DFT results

Au2Mg7Pt2 (space group I4/mmm) by r2SCAN → spectral width of the hyperbolic region 0.00 eV, metric chroma (C*) 3, lightness L* 88, color coordinate a* 1, b* (yellowness/blueness) 2, smallest principal plasma frequency ħω_p 4.73 eV
BaF5Rb4 (space group I4/m), (1 1 0) face by r2SCAN → WF 1.94 eV
BaGe2O5 (barium digermanate) (space group C2/c) by HSE06 → calculated band gap 4.98 eV
o-CsCu5S3 by r2SCAN → shear modulus μ 17 GPa, Young's modulus E 44 GPa
CdMgS2 (space group I-42d) by HSEsol → formation energy per atom -1.16 eV per atom
Rb2Sb4S7 (space group P21/c), (100) surface by r2SCAN → surface energy per unit area 0.17 J m⁻²
AsInTeZn (space group R3m), temperature: 300, mass of: In, mass: 65.4 by Boltzmann equation in r²SCAN+rVV10, with In's mass set to 65.4 → share of κ_lat due to interband phonon tunnelling at room temperature (r2SCAN, Boltzmann equation, mass substitution on one element) 0.51 %, four-phonon scattering fraction for heat-carrying modes at room temperature from the Boltzmann transport equation with r2SCAN and an altered atomic mass for one element 13.1 %, mean free path above which phonons carry half of the heat at room temperature (Boltzmann transport equation, r²SCAN, altered mass for one element) 125.4 nm, lattice thermal conductivity along the a axis at room temperature from the Boltzmann transport equation in r2SCAN with the atomic mass of one element changed 11.98 W/(m·K), κ_L along b at room temperature (r2SCAN, phonon BTE, modified mass for one element) 11.98 W/(m·K), c-axis lattice thermal conductivity at room temperature from the Boltzmann transport equation in r2SCAN with the atomic mass of one element altered 10.29 W/(m·K)
Rh2UO6 (space group P42/mnm) by HSE06 → BTE-calculated κ_latt in the direction of easiest heat flow at room temperature (DFT-HSE06) 34.32 W/(m·K)
CuHfS3Tl (space group Cmcm) by r²SCAN+rVV10 → atomic volume 20.9 Å³ per atom
Ge2O6Zr (space group P-31m) by r2SCAN → mass density 5.87 g/cm3, E_compound − E_competing phases 35 meV/atom, cohesive energy per atom 5.83 eV per atom
Ga2Ir2Na (space group P4/nmm) by r2SCAN → formation energy per atom -0.26 eV per atom
rorisite (CaClF) (space group P4/nmm) by HSE06 → calculated lowest direct bandgap 7.29 eV